- otherwise H-capped (2×2) InN(0001) bearing adatoms of nitrogen, reaction Cl* → Cl(g) (desorption of a radical) at a surface In atom, lateral cell area of 1.30 nm²: r2SCAN+rVV10 pre-cleavage In-Cl bond length 2.43 Å